Calculated properties

Calculations on SrPb2(PF6)F5 (P1) with r²SCAN+rVV10 yield a total magnetic moment per atom of 0.00 μ_B/atom.
With r²SCAN+U, we obtain for V4Ba3Na4O15 (No. 166) a theoretical density of 3.61 g/cm³ and an energy relative to the most stable decomposition products of 84 meV/atom.